| Crystal | Symmetry | System | Theory | Remark | Result |
|---|---|---|---|---|---|
| aqueous conversion of [Bi(NH2OH)(OH)(H2O)6]²⁺ (distorted dodecahedral, singlet, ligand bound by 1 amine N, protonated at O on N) to [Bi(NH2OH)(OH)(H2O)4]²⁺ (octahedral, singlet, ligand bound by 1 O on N, protonated at amine N) | - | balanced by liquid water; ligand, in any protonation state: hydroxylamine | r2SCAN-D4/SMD//B3LYP-D4 with no outer waters | not checked against measurements | standard free energy change ΔG° at 25 °C -16.5 kJ mol⁻¹ |
| zinc-blende InP | - | Be_In-P_In associate, charge -1 | r2SCAN | such values missed their lab check, which had only other elements; one k-point can split like atoms by about 0.3 eV | initial-state shift in P 2p core-electron binding energy (ΔCEBE) from its perfect-crystal value, for a single atom 3.9 Å from the defect center -0.40 eV; initial-state shift in P 2p core-electron binding energy (ΔCEBE) from its perfect-crystal value, for a single atom 4.7 Å from the defect center -0.85 eV; initial-state In 3d core-level shift (CLS) in binding energy vs. pristine bulk, mean over 2 atoms 5.3 Å from the defect centre -0.26 eV; initial-state In 3d core-level shift (CLS) in binding energy vs. pristine bulk, mean over 2 atoms 5.7 Å from the defect centre -0.42 eV; initial-state shift in In 3d core-electron binding energy (ΔCEBE) from its perfect-crystal value, for a single atom 5.9 Å from the defect center -0.25 eV; initial-state shift in In 3d core-electron binding energy (ΔCEBE) from its perfect-crystal value, for a single atom 6.6 Å from the defect center -0.54 eV |
| the aqueous reaction H2O2 + Sc(OH)2(OScCl2(H2O))(H2O) → ScCl2(OOH)(H2O) + Sc(OH)3(H2O) | - | undissociated molecules at 1 mol/L in pure water, no explicit solvent | LC-ωPBE-D3(BJ)/SMD//B3LYP-D4 | checked against only a few measurements | ΔrG(25 °C) 30.2 kJ mol⁻¹ |
| the reaction Si3H8* → SiH3SiH2SiH2* + H* on Si-terminated Mo3Si(110) precovered with 3.0 CO per nm² | - | 1.35 nm² cell | harmonic transition-state theory on RPBE//rev-vdW-DF2 | it may split as it lands | log10(kf/s⁻¹) at 200 °C 11.6; log10(kf/s⁻¹) at 300 °C 12.0; log10(kf/s⁻¹) at 400 °C 12.2 |
| HfH(NH) adsorbed on Hf/N-terminated HfN(100) | - | - | r2SCAN+rVV10//rev-vdW-DF2 | the same calculation in rev-vdW-DF2 missed its lab check | E_form (ref. Hf(s), NH3(g), H2(g)) -1.41 eV |
| cubic Fe | Im-3m, no. 229 | brittle cleavage along a (100) sheet of Al solutes occupying Fe lattice sites, 3.22 Al per nm² or 1 per 4 primitive cells of the plane, neutral cell, cut between atomic planes 1.39 Å apart | RPBE on rescaled PBEsol geometries | not checked against measurements | relaxed W_sep (total for the two surfaces) 4.08 J m-2 |
| amorphous oxide of Ga and Zn in the atomic ratio 2:1 | - | Ga atom (bonded to 4 O; 3.96 Å from the defect) at an O vacancy (charge +2; the missing O was bonded to 2 Ga and 1 Zn; nearest metals Ga at 2.3 Å, Zn at 2.3 Å, Ga at 2.4 Å, Ga at 3.1 Å and Ga at 3.4 Å) | r2SCAN | such values missed their lab check; a learned potential made the glass | ⁷¹Ga quadrupole coupling C_Q (eQV_zz/h) -11.5 MHz; EFG asymmetry parameter η 0.71 |
| cubic RuAl | Pm-3m, no. 221 | vacancy-assisted scandium migration, starting from Sc on Ru's site and a vacancy of Ru, whose lowest pair has Sc moved to Al's site | PBEsol on r2SCAN geometries | not checked against measurements; an upper bound; activation energies built on it missed their lab check | Em (3D) 2.28 eV; energy of the highest solute–vacancy exchange transition state above the lowest-energy solute–vacancy pair 1.65 eV |